First-principles data

bare Co(0001) slab, surface Co atom (bonded to 9 Co, and to O and C of the adsorbate; level with the adsorbate-free surface's top heavy atom; one of 2 alike) beside the adsorbed product of the step Mo(CO)6 → Mo(CO)5* + CO*, coverage 1.19 per nm²; RPBE ΔSCF on r2SCAN+rVV10 geometries (remark: its lab check passed, but had no case like this; its calibration, in a metal, may not carry over; the product may have lower forms; about the mean of a spin-split line); Co 2p3/2 core-level binding energy (CLBE, Fermi-level reference, aligned to one measured peak) 778.21 eV
bare CoSi2(111), ending in a Si-Co-Si trilayer, Co atom (bonded to 4 C and Co, and to Si of the surface) of intact adsorbed Co2(CO)8, coverage 0.91 per nm²; PBEsol ΔSCF on r2SCAN+rVV10 geometries (remark: its lab check passed, but had no case like this; its calibration, in a metal, may not carry over; at best metastable, as a reacted form is lower; less sure for a transition metal in a compound); Co 2p3/2 core-level binding energy (CLBE, Fermi-level reference, aligned to one measured peak) 780.34 eV